Calculated properties

gas-phase reaction VI2 → VI + I
functional: PBE0-D3(BJ)
length of the V-I bond to the dissociating ligand before dissociation: 2.552 Å
total Wiberg-Mayer bond order to the dissociating ligand: 0.87
relaxed bond stiffness (inverse compliance) of the bond being cleaved: 153 N/m
Bader fragment charge of the leaving ligand before dissociation: -0.59 e
ΔE_elec for dissociation into unrelaxed fragments: 344 kJ/mol